DFT-r2SCAN run on GaNi2Sc2 in Immm, #71 finished: Sc 3d PDOS at EF (states/eV/Sc atom) = 0.56, Ni 3d PDOS at EF (states/eV/Ni atom) = 0.42, Ga 4s PDOS at EF (states/eV/Ga atom) = 0.020, Ga 4p PDOS at EF (states/eV/Ga atom) = 0.59